DFT results

According to DFT-r2SCAN, the (11-20) surface of AuIn4Sb (space group R-3m) (6.9 Å film) has a surface energy of 0.46 J/m².
At the optB88-vdW level, gold-site silver (Ag_Au) in LaYAuZn (space group F4̄3m) (substituted fraction x = 1/8) shows a density of states within about 0.4 eV of the Fermi level of 0.973 states/eV per atom.
According to r²SCAN+SOC, MgHfPd₂ (space group P6₃/mmc) has a density of states within about 0.4 eV of the Fermi level of 0.561 states/eV per atom.
According to DFT-HSE06, the Ni₈Al(001) surface (space group I4/mmm) (slab thickness = 5.2 Å) (remark: doubtful: the run may have ended in a false, metastable or unconverged electronic or spin state) has a work function of 4.37 eV.